LiAg5Sc2Bi4 (space group C2/m) | DFT (PBEsol) | average bond length from Li to its 7 closest atoms 2.867 Å | average bond length from Ag to its 7 closest atoms 2.880 Å
ScSbSeTe₂ (space group P1), neutral Te-on-Sb antisite defect (Te_Sb) (site 2 of 3), 30-atom cell, from the pure elements | rVV10 | energy of formation 1.0 eV